Calculated properties

| crystal | symmetry | theory | remark | result |
|---|---|---|---|---|
| Pd3Ga2Al8 | Cmmm, no. 65 | r2SCAN | - | elastic constant C11 166 GPa; elastic constant C12 87.5 GPa; elastic constant C13 69.4 GPa; elastic constant C22 115 GPa; elastic constant C23 97.0 GPa; elastic constant C33 155 GPa |
| V3O7 | Pmmn | r2SCAN+U+rVV10 | - | elastic constant C11 277 GPa; elastic constant C12 64.6 GPa; elastic constant C13 68.2 GPa; elastic constant C22 198 GPa; elastic constant C23 48.7 GPa; elastic constant C33 50.5 GPa |
| CuFeV2O7 | C2, no. 5 | r2SCAN+U | - | elastic constant C44 50.5 GPa; elastic constant C55 55.2 GPa; elastic constant C66 38.1 GPa; elastic constant C15 6.7 GPa; elastic constant C25 12.9 GPa; elastic constant C35 15.2 GPa |
| Ca3PdSn3Bi2 | P-62m, no. 189 | r2SCAN+rVV10 | elastically unstable | elastic constant C11 47.1 GPa; elastic constant C12 80.8 GPa; elastic constant C13 25.7 GPa; elastic constant C33 99.8 GPa; elastic constant C44 12.4 GPa |
| Ba5In2 | Ibam, no. 72 | r2SCAN | - | elastic constant C11 29.5 GPa; elastic constant C12 9.9 GPa; elastic constant C13 10.4 GPa; elastic constant C22 25.9 GPa; elastic constant C23 8.0 GPa; elastic constant C33 28.6 GPa |
| SnSe (tin selenide) | P21/m, no. 11 | r2SCAN+rVV10 | - | elastic constant C46 2.8 GPa |
| kappa-Hf9Mo4B | - | r2SCAN | - | elastic constant C11 230 GPa; elastic constant C12 108 GPa; elastic constant C13 103 GPa; elastic constant C33 270 GPa; elastic constant C44 71.3 GPa |
| YBiWO6 | P-31c | r2SCAN | - | elastic constant C11 271 GPa; elastic constant C12 135 GPa; elastic constant C13 91.8 GPa; elastic constant C33 130 GPa; elastic constant C44 70.3 GPa; elastic constant C15 12.8 GPa |
| YFe(AsO4)2 | I-4m2, no. 119 | r2SCAN+U | - | elastic constant C11 233 GPa; elastic constant C12 50.8 GPa; elastic constant C13 110 GPa; elastic constant C33 338 GPa; elastic constant C44 65.0 GPa; elastic constant C66 27.8 GPa |
| CaAuBi | F-43m | r2SCAN+rVV10 | - | elastic constant C11 95.5 GPa; elastic constant C12 43.9 GPa; elastic constant C44 31.2 GPa |
| BaAgInP2 | C2/m, no. 12 | r2SCAN+rVV10 | elastically unstable | elastic constant C44 -3.7 GPa; elastic constant C55 19.4 GPa; elastic constant C66 17.4 GPa; elastic constant C15 2.7 GPa; elastic constant C25 2.9 GPa; elastic constant C35 -6.5 GPa |
| Ba3ZnIn4 | Pmmn, no. 59 | r2SCAN | - | elastic constant C11 55.2 GPa; elastic constant C12 20.2 GPa; elastic constant C13 15.6 GPa; elastic constant C22 40.0 GPa; elastic constant C23 12.7 GPa; elastic constant C33 76.1 GPa |
| Mg2Cu3Zn | R-3m, no. 166 | r2SCAN | - | elastic constant C11 161 GPa; elastic constant C12 65.8 GPa; elastic constant C13 64.3 GPa; elastic constant C33 171 GPa; elastic constant C44 40.0 GPa; elastic constant C14 9.7 GPa |
| Ca2Ru7O18 | P-1, no. 2 | r2SCAN | - | elastic constant C45 3.1 GPa; elastic constant C46 -1.7 GPa; elastic constant C56 17.4 GPa |
| Cu(NO3)2·6H2O | P-1, no. 2 | r2SCAN+rVV10 | - | elastic constant C11 49.0 GPa; elastic constant C12 27.8 GPa; elastic constant C13 7.7 GPa; elastic constant C22 79.6 GPa; elastic constant C23 16.6 GPa; elastic constant C33 35.6 GPa |
| BaMnV2O8 | C2/m, no. 12 | r2SCAN+U | - | elastic constant C46 -6.5 GPa |